When an interstitially incorporated O₂ molecule in underdense amorphous InGaZnO₄ (density 5.24 g cm⁻³) (adjacent to a void, where the charge 0 state is a triplet O₂ molecule with no metal bound to either O, Fermi energy at the conduction band edge, relative to gaseous O₂) is calculated with DD-PBE0 (remark: a learned potential made the glass; not checked against measurements, and a related check on crystals missed; without dispersion; one site in one model), the charged-state formation energy (q = 0) is 0.16 eV, the charged-state formation energy (q = -1) is -0.73 eV and the charged-state formation energy (q = -2) is -1.53 eV. We ran RPBE//rev-vdW-DF2 on adsorbed Al(CH₃)₃F on Ru(0001) (remark: the same calculation in rev-vdW-DF2 missed its lab check; a bond is so stretched that an adsorbate may be little more than its pieces; a pose with a barely broken bond is lower; some starts fell apart, so it may be short-lived) and found that its formation energy relative to Al(s), CH₄(g), HF(g) and H₂(g) is 0.23 eV. When Mo(NO) adsorbed on Mo(111) is calculated with r2SCAN+rVV10//rev-vdW-DF2 (remark: the same calculation in rev-vdW-DF2 missed its lab check; some starts fell apart, so it may be short-lived), the formation energy relative to Mo(s), NH₃(g), H₂O(g) and H₂(g) is 1.24 eV.